DFT results

compound & space group & system & functional & remark & heat of formation [eV/atom] \\
\hline
ordered CdS$_{0.25}$Se$_{0.25}$Te$_{0.5}$ & Pmm2 & - & PET-OMat-S (machine-learned potential) & - & -0.4 \\
Ge$_{3}$TiO$_{8}$ & C2/m & - & TPSS & doubtful: it includes the strain energy of another functional's geometry & -2.1 \\
ordered MoS$_{1.75}$Se$_{0.25}$ & Cm & - & PBE+D3(BJ) & - & -1.0 \\
CuAu-ordered InGaSb2 & P-4m2 & - & PET-MAD-S 1.6 (machine-learned potential) & - & -0.2 \\
NbTiAlC (niobium titanium aluminum carbide) & P3m1 & - & DFT (PBEsol) & - & -0.7 \\
In6AlP4As3 & R3m & - & DFT (r2SCAN) & doubtful: it includes the strain energy of another functional's geometry & -0.4 \\
KSrLaTeO$_{6}$ & F$\bar{4}$3m & - & SevenNet-0 (machine-learned potential) & - & -2.0 \\
Ga$_{3}$PAs$_{2}$ & P3m1 & P3m1 order with 33% unlike pairs & r2SCAN+D3(BJ) & doubtful: it includes the strain energy of another functional's geometry & -0.4 \\
ordered Hf$_{0.5}$Zr$_{0.5}$VO$_{4}$ & Pm & - & DFT (PBE) & doubtful: it includes the strain energy of another functional's geometry & -2.8 \\
BiSbTe3 & - & sheet & DFT (LDA) & doubtful: it includes the strain energy of another functional's geometry & -0.1 \\
ordered Cd$_{0.5}$Hg$_{0.5}$Se$_{0.5}$Te$_{0.5}$ & P3m1 & - & MACE-MPA-0 (machine-learned potential) & - & -0.4 \\
YSc$_{2}$GaN$_{4}$ (yttrium scandium gallium nitride) & P4/mmm & - & MACE-MPA-0 (machine-learned potential) & - & -1.3 \\